Calculated properties

1. parallel bilayer BN on the sliding pathway with initial state Ab Bc and final state Ab Ca, at +4% biaxial strain, sites lettered from the bottom, anions in capitals: rev-vdW-DF2 (remark: not checked against measurements) peak interlayer shear stress 280 MPa
2. Nb on Hf's site near the interface of amorphous HfO2 on amorphous SiO2, 0.2 Å into the amorphous HfO2 from interface 2, at a site bonded to 7 O: HISS (remark: one site in one model; the glass itself may hold the carrier; includes a wider rearrangement of the stack; not converged with the cell's size; the same calculation in HSE06 missed its lab check) transition level above valence band of amorphous HfO2 (-3/-4) 6.28 eV
3. monoclinic HfO2 (P21/c), Nb on Hf's site next to Sn on Hf's site, charge -2, spin 1/2, about C1 symmetry, nucleus: Hf with 7 O at 2.04 to 2.25 Å, 3.54 Å from the atom with the most spin: PBEsol on HSE06 geometries (remark: hardly checked against measurements for such a metal; the isotropic part lacks core polarization) isotropic ¹⁷⁷Hf hyperfine coupling a 5.92 MHz, axial ¹⁷⁷Hf hyperfine coupling b (A∥ = a + 2b) 0.26 MHz
4. hydroxyl-covered (0001) face of alpha-Al2O3 with 15.3 bridged OH groups/nm², band of the bend of OH bonded to two Al (mixed with the Mo-O stretch of O bonded to Al and Mo; the 2nd highest in wavenumber of 4 such; one mode per cell) at the reacting site after the step O-H* + MoCl5 → O-MoCl4* + HCl, 1.4 nm² cell: r2SCAN+rVV10 (remark: the product may have lower forms) share of the named motion in the band 61 %
5. dried amorphous SiO2, with strained, exposed Si and 1.4 free OH per nm², C atom (bonded to 3 H and C; 3.6 Å above the adsorbate-free surface's top heavy atom) of intact adsorbed AlEt3, coverage 0.69 per nm²: HSE06 ΔSCF on r2SCAN+rVV10 geometries (remark: its lab check passed, but had no case like this; one small patch, and a learned potential made the glass; the surface is metastable, as it has a lower form; at best metastable, as a reacted form is lower) core-level C 1s binding energy (from the vacuum level of the adsorbate-free surface, calibrated to one measured line) 289.54 eV
6. SiH2I2 adsorption on OH- and H-covered Ge(100)-2×1, one OH and one H per dimer, all OH on the same side of the row, coverage 0.78 per nm², intact: ωB97M-V//r2SCAN+rVV10 (remark: not checked against measurements; at best metastable, as a reacted form is lower in r2SCAN+rVV10) adsorption energy (negative if bound) -0.72 eV
7. hexagonal La2O3 (P-3m1), Al on La's site next to N on O's site, charge +2, spin 1/2, on the O site with 4 La at a mean 2.39 Å, about C1 symmetry, nucleus: La with 7 O at 2.32 to 2.78 Å, 3.54 Å from the atom with the most spin: r2SCAN on HSE06 geometries net spin on the atom (in its Voronoi cell) 0.004 electrons
8. vapor-phase conversion of AlH(CH3)2 and SiH4 into AlH2(CH3) and SiH3CH3 by exchange of ligands: PBE0-D3(BJ)//ωB97X-D3(BJ) (remark: not checked against measurements) activation enthalpy at 298 K (from separated reactants, singlet path) 75.1 kJ/mol
9. amorphous In-Ga-Zn oxide (In:Ga:Zn = 1:3:6), Ga atom (bonded to 4 O at 1.84 to 1.89 Å), defect-free, quenched sample 5: HSE06 on r2SCAN geometries (remark: such values missed their lab check; a learned potential made the glass) quadrupole coupling C_Q of ⁷¹Ga 21.6 MHz
10. amorphous Ga-Zn-O with Ga:Zn = 1:2, Zn atom (neighbours O at 1.87, 1.96, 2.05 and 2.07 Å; nearest metal Ga at 2.89 Å; 2.5 Å from the defect) at interstitial H (charge +1; as a hydroxyl; nearest metals Zn at 2.5 Å, Zn at 2.5 Å, Zn at 2.5 Å, Zn at 2.8 Å and Zn at 2.8 Å): r2SCAN ΔSCF (remark: not checked against measurements; a learned potential made the glass; without the cell's charged background, about 0.2 eV higher per unit of positive charge) core-level Zn 2p binding-energy shift (relative to its element's mean in the defect-free film) 0.55 eV
11. amorphous In-Ga oxide (In:Ga = 1:2), Ga atom (bonded to 5 O; 3.91 Å from the defect) at an O vacancy (charge +2; the missing O was bonded to 3 In and 1 Ga; nearest metals In at 2.3 Å, In at 2.3 Å, Ga at 2.5 Å, In at 2.9 Å and Ga at 3.6 Å): DFT-r2SCAN (remark: not checked against measurements; a learned potential made the glass; includes a lasting rearrangement of the glass; without the cell's charged background, about 0.2 eV higher per unit of positive charge; with the core hole its sign may differ) initial-state Ga 1s binding-energy shift (relative to its element's mean in the defect-free film) 0.20 eV, initial-state Ga 1s binding-energy shift (relative to the same atom without the defect) 0.04 eV
12. trigonal Ni2Al3 (P-3m1), Mo atom occupying a Ni lattice site (Mo_Ni), rich limits set by the pure elements or spontaneous vacancies, ignoring other compounds: PBEsol on r2SCAN geometries (remark: not checked against measurements) solution energy (Ni-rich, Mo from bulk Mo) 3.24 eV, solution energy (Al-rich, Mo from bulk Mo) 1.68 eV
13. orthorhombic MgZnO2 (Pmc21), Pt interstitial (Pt_i), an ordered alloy: DFT-r2SCAN (remark: the spin is unsure; a lower state may be missing) unpaired electrons (charge +4) 0.0, unpaired electrons (charge +3) 1, unpaired electrons (charge +2) 0.0, unpaired electrons (charge +1) 1, unpaired electrons (charge 0) 0.0
14. reaction IrCp(CO)2* → IrCp(CO)* + CO* on Ir(111) precovered with 5.6 CO per nm², 1.61 nm² cell: harmonic transition-state theory on rev-vdW-DF2 (remark: this method missed its lab check on clean surfaces' barriers; may be too fast, as any rise to the separated fragments isn't counted) log10 of the reaction probability per collision from the gas (300 °C, if the layer doesn't block it) 0.0
15. HfS2 (P-3m1) with Br on 2.08% of the S sites (6.2×10²⁰ cm⁻³), bulk layered crystal, periodic array of neutral dopants, at the undoped r2SCAN+rVV10 lattice, no spin-orbit coupling: r2SCAN on r2SCAN+rVV10 geometries (remark: the same calculation in HSE06 missed its lab check) calculated change in the band gap (undoped host with as many electrons in jellium) 0.011 eV, optical effective mass (undoped host with as many electrons in jellium) 0.697 m_e, unscreened plasma energy (undoped host with as many electrons in jellium) 1.11 eV
16. the reaction Ru(PhEt)(chd)* → Ru(cyclo[CH2CHCHCHCHCH])(PhEt)* + H* on Ru(10-15) precovered with 11.8 H per nm², 1.69 nm² cell, PhEt: ethylbenzene, chd: 1,3-cyclohexadiene: r2SCAN+rVV10//rev-vdW-DF2 (remark: the same calculation in rev-vdW-DF2 missed its lab check on clean surfaces' barriers; the barrier may be too low, as DFT didn't follow the whole path; any barrier to entering the layer is left out) energy of the transition state relative to the gas-phase reactant -4.07 eV